Simulation summary

compound, space group, case, theory, remark, result
InB2P2As, P3m1, "(11-20)-oriented surface, 3.5 Å thick film", hybrid DFT (HSE06), -, computed min. direct gap 2.113 eV
Zr2Sn3S3Se7, Cm, "2D form, 1 monolayer", r²SCAN+D3(BJ), -, formation energy -0.8 eV per atom
lead selenide, P6_3/mmc, "(11-20)-oriented surface, 6.3 Å thick film", hybrid DFT (HSE06), doubtful: it includes the strain energy of another functional's geometry, surface formation energy 0.5 J m-2
Ir3Co, -, "(100)-cut slab, ~8 Å thick", hybrid DFT (HSE06), doubtful, work function Φ 5.1 eV
Ta3InB2, P63/mmc, "neutral Ta vacancy (6-fold site), 36-atom cell", hybrid DFT (HSE06), -, D(E) averaged from about 0.4 eV below to about 0.4 eV above E_F 0.278 states/eV per atom
GdTaO4, P2/c, "(010) surface, 16.4 Å film", hybrid DFT (HSE06), -, E_vac − E_VBM 8.5 eV
Mg4IrPtAl2, P-6m2, -, DFT (PBEsol), without LO-TO splitting, highest phonon wavenumber at q = 0 (without LO–TO splitting) 357 cm-1
Ti4RhPd, P4/mmm, -, PET-MAD-S 1.6 (machine-learned potential), -, Voigt–Reuss–Hill shear modulus 59.71 GPa; E_Hill 156.4 GPa; elastic constant C11 199.4 GPa; elastic constant C12 117.3 GPa; elastic constant C13 111.4 GPa; elastic constant C33 162.4 GPa